| Crystal | Space group | Method | Result |
|---|---|---|---|
| rhombohedral PdSrH2 | R-3m | DFT-PBEsol | E_f -0.48 eV atom⁻¹ |
| Ag2Sc2S3Se | C2 | AK13 | CBM effective mass 1.43 m_0 |
| tetragonal In6ZrLi | P4/mmm | DFT-r2SCAN | E_f -0.25 eV atom⁻¹ |
| trigonal Al2BP2As | P3m1 | DFT (LDA) | min. optical phonon freq. at Γ (imag. as negative) 87.27 cm^-1 |